Computed values

MACE-MPA-0 (machine-learned potential) run on hexagonal Au3InSn2 (space group P6/mmm) (remark: doubtful: it relaxed to a cell whose proportions differ from the given one's by over 8%) finished: mean atomic volume = 25.2 Å³/atom